Computed values

Task: estimate the a collision-limit estimate on PBE0-D3(BJ) result for the gas-phase reaction BMe2(OMe) → BMe2 + OMe (remark: not checked against measurements).
Answer: common logarithm of an upper bound on the high-pressure-limit rate constant in s⁻¹ at 200 °C -40.7, common logarithm of an upper bound on the high-pressure-limit rate constant in s⁻¹ at 300 °C -30.2 and common logarithm of an upper bound on the high-pressure-limit rate constant in s⁻¹ at 400 °C -22.8

Q: What does r²SCAN on HSE06 geometries give for the P–O complex (P_{Si}–O_{N}) in β-Si3N4 (charge +1, spin 1/2, on the N site with 3 Si at a mean 1.73 Å, about Cs symmetry, nucleus: Si with 4 N at 1.72 to 1.78 Å, 3.07 Å from the atom with the most spin, mean of 2 alike) (remark: this charge is never the stable one)?
A: The integrated spin magnetization in the atom's Voronoi volume is 0.008 electrons.

Task: estimate the r²SCAN+rVV10 result for MoCl5 adsorbed on a full inhibitor layer of butylphosphonic acid (bound by BuPO3H2 → PC4H10O3* + ½ H2; 5.6 per nm²), less one molecule per cell, on bare TiN(100) surface (1.78 nm² of surface per supercell) (remark: not checked against measurements; the adsorbed precursor is ionized, so this holds only at about one per cell).
Answer: energy change on adsorption of the intact molecule (negative if bound) -1.73 eV

Task: estimate the CCSD(T)//ωB97X-D3(BJ) result for gas-phase silyl group transfer between InCl3 and SiH2Cl2 producing In(SiHCl2)Cl2 and HCl (remark: not checked against measurements).
Answer: heat of reaction ΔH at 298 K 69.8 kJ mol⁻¹

Task: estimate the r²SCAN result for the Os2Al3-type Ru2Al3(110) / 4 atomic planes of hcp Ru(0001) / Os2Al3-type Ru2Al3(110) junction (stacking sequence from the bottom, 3:15:3 surface-cell match, coherency strain at most 2.3%, relative azimuthal rotation of close-packed rows between neighbours 25° then 25°) (remark: an idealized interface).
Answer: interlayer spacing (between the lower Ru2Al3 and the Ru) 2.29 Å, shortest Al–Ru distance across the interface between the lower Ru2Al3 and the Ru layer 2.44 Å and shortest Ru-Ru distance (between the lower Ru2Al3 and the Ru) 2.42 Å

Q: What does rev-vdW-DF2 give for the reaction HCOOH* → HCO* + OH* on Co(0001) (remark: the barrier may be far too high, as the path may not begin at the reactant's lowest pose)?
A: The d(C–O) at the transition state for the bond being cleaved is 1.71 Å, the abs(ν_imag) at the TS, rigid slab is 266 cm-1, the net Bader charge on the adsorbate in the activated complex is -0.72 e and the ΔZPE‡ (forward) is -0.07 eV.

Q: What does r²SCAN with half a core hole give for an O atom (neighbours Ga at 1.94 Å (which has 5 O), Zn at 1.96 Å (4 O), In at 2.21 Å (6 O), In at 2.25 Å (5 O); 2.45 Å from the defect) at an O vacancy (charge 0; the missing O was bonded to 3 In and 1 Zn; nearest metals In at 1.9 Å, In at 2.2 Å, Zn at 2.3 Å, In at 2.3 Å and Zn at 3.2 Å) in amorphous indium gallium zinc oxide with an atomic ratio of In:Ga:Zn = 4:2:3 (1 eV line broadening, absolute energy scale set by the measured peak of ZnO) (remark: not checked against measurements; a learned potential made the glass; it may ionize in a larger cell)?
A: The O K-edge σ_abs at peak 1 of 5 is 1.19 Mb, the O K-edge XANES peak height (absolute cross section, 2nd of 5 peaks) is 0.74 Mb, the O K-edge NEXAFS cross section at the 3rd of 5 maxima is 0.72 Mb, the O K-edge XAS intensity at the top of peak 4 of 5 (as a cross section) is 0.61 Mb and the O K-edge XAS intensity at the top of peak 5 of 5 (as a cross section) is 0.57 Mb.

Q: What does r²SCAN+rVV10 give for polar orthorhombic (Pca21) ZrO2 with Ni on 6.25% of the cation sites and compensating vacancies on 3.12% of the O sites (stress-free boundary conditions, one quasirandom Zr30Ni2O62 simulation cell, whole-cell polarization switching that swaps polar and spacer layers)?
A: The volume per cation at the transition state is 33.80 Å^3 and the computed energy band gap (at the transition state) is 2.26 eV.

Q: What does harmonic transition-state theory on rev-vdW-DF2 give for the reaction O2* → 2 O* on Si-terminated tetragonal WSi2(112) (remark: this method missed its lab check on barriers; the surface itself rearranges; it probably has a faster way to split; no saddle, as the path falls straight to the products; a reactant or product has no intact minimum)?
A: The log10 of the reverse reaction rate per site in s⁻¹ at unit coverages and 300 °C is -19.7.

Q: What does optB88-vdW on rev-vdW-DF2 geometries give for an ordered monolayer of the carboxylic acid C7H6O2 (R-COOH → RCOO* + H*, R = phenyl, H* on a surface anion) on adsorbate-free anatase TiO2(101) (surface density 2.58 molecules per nm², 1 in each cell) (remark: not checked against measurements)?
A: The grafting energy per molecule from the vapour onto the ungrafted surface (favourable when negative) is -1.76 eV.

Task: estimate the PBE0-D3(BJ) result for the gas-phase reaction NbI → Nb + I.
Answer: reactant Nb-I distance to the leaving group 2.643 Å, summed Wiberg-Mayer bond order to the departing ligand 1.12, relaxed force constant of the breaking bond 157 N/m, q_Bader(leaving ligand) in the reactant -0.55 e and ΔE_elec for dissociation into unrelaxed fragments 330 kJ mol⁻¹

Task: estimate the optB88-vdW//rev-vdW-DF2 result for Cu(C2H5)(ads) → Cu(ads) + C2H5(ads) on Cu(111) (remark: this method puts whole depositions too far uphill).
Answer: energy of reaction with all species adsorbed separately 0.36 eV

Q: What does optB88-vdW//rev-vdW-DF2 give for Mo(110) with adsorbed Mo(CO)₃ (remark: the same calculation in rev-vdW-DF2 missed its lab check)?
A: The energy of formation from Mo(s), CH4(g), H2O(g) and H2(g) is 2.27 eV.

Q: What does r²SCAN give for an O atom (bonded to 1 In and 3 Zn; 2.89 Å from the defect) at an O vacancy (charge +2; the missing O was bonded to 1 In, 1 Ga and 2 Zn; nearest metals In at 2.2 Å, Zn at 2.6 Å, Zn at 2.8 Å, Ga at 2.9 Å and Zn at 3.0 Å) in amorphous indium gallium zinc oxide with an atomic ratio of In:Ga:Zn = 5:1:6 (remark: such values missed their lab check; a learned potential made the glass; the structure isn't a minimum in HSE06)?
A: The ¹⁷O NMR quadrupolar coupling parameter C_Q is -1.81 MHz and the electric-field-gradient (EFG) asymmetry η is 0.41.

Q: What does HISS give for substitutional Bi (Bi_{Si}) in diamond cubic Si (total magnetic moment 0 μB for q = +1 and 1 μB for q = 0) (remark: depends on the cell's size; this method missed its lab check)?
A: The (+1/0) defect level above the top of the valence band is 1.40 eV and the donor ionization energy (+1/0) is 0.02 eV.
In experiments on Si (Fd-3m), the defect level below the conduction band is 0.069 eV (for Bi, donor, ground state) and the defect level below the conduction band is 69 meV (for Bi, donor ground state).

Task: estimate the HSE06-D3(BJ)//r²SCAN+rVV10 result for the reaction SiH2Cl2(g) → SiHCl2* + H* (dissociative adsorption) at the two atoms of one dimer (bare Si and bare Si) on clean 2×1 surface of pseudomorphic Si0.5Ge0.5(001) with the Si in-plane lattice parameter (in-plane strain −2.0%) (slab model with a 2.36 nm² lateral cell) (remark: r2SCAN+rVV10 missed its lab check on barriers; one random arrangement of the alloy).
Answer: activation barrier relative to the adsorbed state 0.29 eV, relative energy of the transition state (zero = separated reactants) -0.34 eV, reverse barrier height E_b,rev 2.11 eV and ΔE‡_overall, largest rise from any state to a subsequent one 0.29 eV

Task: estimate the ωB97M-V/SMD//B3LYP-D4 result for the aqueous cleavage of the Al-O bond of Al(OH)F(H2O)-OAl(OH)2(H2O) (a cluster model of Al2O3) by H2O2 (keeping its O-O bond) (3 further explicit waters, etchant at 1 mol/L, a path on which the metal first binds the new group) (remark: this method missed its lab check; includes the metal's uptake of water; the metal may hold too few waters; forms with a further bridge, which can be much lower, were left out).
Answer: ΔE_elec of the product complex vs. separated reactants -60.6 kJ mol⁻¹

Task: estimate the PBEsol on r²SCAN+rVV10 geometries result for a RhAl(001)/KNbO3(001)/RhAl(001) capacitor (P4mm film, Rh-terminated electrodes) under short-circuit boundary conditions (17 cation planes with NbO2 outermost, RhAl (structure type CsCl) strained to the film's in-plane cell, sharp-interface monodomain model) (remark: not checked against measurements; the electrode is strained by up to 5.6%; sensitive to the k-mesh; carriers spilled into the film in r2SCAN+rVV10, so barriers and fields reflect a pinned band edge, not the interface).
Answer: out-of-plane E-field in the film (negative if depolarizing) -1.1 MV/cm

Task: estimate the PBE0-D3(BJ)/SMD//B3LYP-D4 with 12 explicit outer waters result for the aqueous half-reaction [MoO3(OH)]⁻ + H2O + H⁺ + e⁻ ⇌ [MoO(OH)4]⁻ (remark: the method's mean absolute error on like measurements is 0.19 V).
Answer: standard redox potential (vs. SHE) -0.20 V

Task: estimate the LC-ωPBE-D3(BJ)/SMD//B3LYP-D4 with no outer waters and a literature proton hydration energy result for the loss of H⁺ from [VCl(H2O)5]²⁺ to form [VCl(OH)(H2O)4]⁺ in aqueous solution (remark: the same calculation in ωB97M-V/SMD missed its lab check; the method's mean absolute error on like measurements is 4.1 log units).
Answer: pKa value at 25 °C -1.8

Task: estimate the HSE06 on r²SCAN+rVV10 geometries result for anatase TiO2 with 2 Ga for Ti and 2 interstitial Li in 8 formula units (lowest arrangement found, stress-free) (remark: the same calculation in r2SCAN+rVV10 missed its lab check; functionals give different forms of the rutile cell; these methods wrongly put other TiO2 phases below rutile).
Answer: total energy with respect to the rutile phase -68.0 meV per formula unit

Q: What does ωB97M-V//ωB97X-D3(BJ) give for the gas-phase dissociative ionization e⁻ + RuMeF2 → RuF2 + CH3⁺ + 2 e⁻ (remark: not checked against measurements)?
A: The E_th (thermochemical, 0 K) is 11.71 eV.

Q: What does r²SCAN+rVV10 give for the etch step (*O)3Si(CF3) + HCl(g) → (*O)2SiCl(CF3) + *OH (HCl breaking the Si-O back bond) on α-cristobalite SiO2 cut along the (101) plane and hydroxylated to 4.9 Q³ Si–OH groups per nm² (simulation box with 1.63 nm² in-plane area) (remark: so low a frequency is only rough)?
A: The lower bound on the magnitude of the TS imaginary frequency is 114 cm-1.

Task: estimate the LAK on r²SCAN geometries result for an O atom (neighbours Zn at 1.94 Å (which has 5 O), Zn at 1.95 Å (4 O), In at 2.08 Å (4 O); 3.11 Å from the defect) at an O vacancy holding one H (charge 0; as H on metal; the missing O was bonded to 1 In, 1 Ga and 1 Zn; nearest metals Ga at 1.8 Å, In at 2.0 Å, Zn at 2.5 Å, Zn at 2.8 Å and Ga at 3.6 Å) in InGaZnO4 with an amorphous structure (remark: not checked against measurements; a learned potential made the glass; it may ionize in a larger cell; this form is never the stable one in HSE06).
Answer: A_iso(¹⁷O) -66.0 MHz, ¹⁷O hyperfine coupling A_xx (smallest-magnitude principal value) -49.0 MHz, intermediate-magnitude ¹⁷O A-tensor principal component -50.0 MHz and ¹⁷O hyperfine tensor eigenvalue of greatest magnitude -99.0 MHz

Task: estimate the r²SCAN result for wurtzite ZnO with 16.7% Cd on the cation sublattice (unstressed, one Zn40Cd8O48 SQS, +P to −P along the lowest unconstrained path located, 48 f.u. switched) (remark: not checked against measurements).
Answer: switching barrier E_b 54.9 meV per formula unit

Q: What does r²SCAN-D4//ωB97X-D3(BJ) give for the gas-phase dissociative electron attachment e⁻ + AlCl2(dmae) → AlCl(dmae)⁻ + Cl (dmae: 2-dimethylaminoethoxo) (remark: not checked against measurements)?
A: The E_th (thermochemical, 0 K) is 4.46 eV.

Q: What does r²SCAN give for an O atom (bonded to 1 In and 3 Zn; 3.97 Å from the defect) at an O vacancy holding one H (charge -1; as H on metal; the missing O was bonded to 2 Ga and 1 Zn; nearest metals Ga at 1.8 Å, Zn at 1.9 Å, Ga at 2.7 Å, Ga at 3.1 Å and Ga at 3.4 Å) in amorphous indium gallium zinc oxide with an atomic ratio of In:Ga:Zn = 1:1:4 (remark: not checked against measurements; a learned potential made the glass; it may ionize in a larger cell; metals trap two of the electrons, and in HSE06 such forms are almost never as stable as charge +1; without the cell's charged background, about 0.2 eV higher per unit of positive charge; with the core hole its sign may differ)?
A: The initial-state O 1s core-level shift (CLS) from the mean O binding energy in the defect-free film is -0.12 eV and the initial-state contribution to the O 1s binding energy shift, referenced to the same atom with no defect present is 0.00 eV.

Task: estimate the PBEsol result for delta-Ni5Ga3 (a < b setting) (remark: not checked against measurements).
Answer: product of bulk resistivity and electron mean free path for current along a, with constant mean free path 11.2 ×10⁻¹⁶ Ω m², b-axis ρ₀λ figure of merit in the constant-mean-free-path approximation 15.9 ×10⁻¹⁶ Ω m², (ρ₀λ)_c, constant mean free path 12.4 ×10⁻¹⁶ Ω m² and direction-averaged ρ₀λ product (constant mean free path approximation) 12.9 ×10⁻¹⁶ Ω m²

Task: estimate the transition-state theory on rev-vdW-DF2//r²SCAN+rVV10 result for the reaction O-H* + Hf(MeCp)2Me2 → O-Hf(MeCp)2Me* + CH4 (Hf(MeCp)2Me2 = dimethylbis(methylcyclopentadienyl)hafnium) at a full inhibitor layer of bis(dimethylamino)dimethylsilane (bound by SiMe2(NMe2)2 + H* → SiC4H12N* + C2H7N; 1.7 per nm²) on a-HfO2 with an OH site density of 6.7 sites/nm² (lateral cell area 1.19 nm², under 10 Pa of gas) (remark: not checked against measurements; crowded by its periodic images; one patch of a glass that a learned potential made; with estimated vibrations).
Answer: Arrhenius activation energy of the surface reaction starting from the adsorbed state at 250 °C 1.84 eV and log10[k(250 °C)/s⁻¹] for the adsorbed precursor state reacting -6.4

Task: estimate the r²SCAN result for Rh on Ru's site at the top of the slip by 1/3[1-100] on (0001) in Ru in P63/mmc.
Answer: QTAIM charge of Rh in the site adjacent to the fault plane -0.24 e, shortest interatomic distance from Rh at the site adjacent to the fault plane (closest site) 2.642 Å, QTAIM charge of Rh at a site remote from the fault -0.22 e, shortest bond length of Rh in the bulk-like region away from the fault 2.65 Å and defect relaxation volume away from the fault, in the bulk-like region 0.1 Å^3

Task: estimate the PBEsol result for polar orthorhombic (Pca21) Hf0.5Zr0.5O2 with Al on 3.12% of the cation sites, Sc on 3.12% of the cation sites and compensating vacancies on 1.56% of the O sites (stress-free, one quasi-random Hf15Zr15AlScO63 cell, single domain, axis 1 the long one and 3 along the polarization as counted from fluorite) (remark: not checked against measurements).
Answer: elastic stiffness C44 78 GPa, elastic stiffness C55 74 GPa and elastic stiffness C66 111 GPa

Task: estimate the HSE06 result for interstitial H near the interface of Si3N4 on the polar faces of GaN (0.9 Å into the amorphous Si3N4 from interface 2, the N face, (000-1), of GaN against Si3N4, bonded to 1 N at charge +1, bonded to 1 Si at charge -1) (remark: one site in one model; one charge is only metastable; this method missed its lab check; includes rebonding).
Answer: ΔQ (+1/0) 4.8 amu^½ Å